formula, system, functional, remark, log10(k/s⁻¹) from the adsorbed state at 25 °C, log10(k/s⁻¹) from the adsorbed state at 250 °C, log10(k/s⁻¹) from the adsorbed state at 600 °C
hydroxylated α-quartz SiO2(0001) surface with a geminal silanol density of 9.7 OH/nm², "etch step (*O)2Si(OH)2 + HF(g) + MeOH(g) → (*O)2SiF(OH) + CH3OH(g) + H2O(g) (HF replacing OH, with MeOH as the proton's relay), 1.44 nm² surface cell", transition-state theory on ωB97M-V//r2SCAN+rVV10 with a CCSD(T) cluster correction, r2SCAN+rVV10 missed its lab check on barriers; the products lie above the transition state, 0.4, 5.5, 8.3